DFT results

crystal; case; functional; remark; resonant frequency of phonon–defect scattering [THz]
3C-SiC; Sn(C) defect, uncharged; HSE06 (partly with r2SCAN force constants) + T-matrix; not checked against measurements; 3.9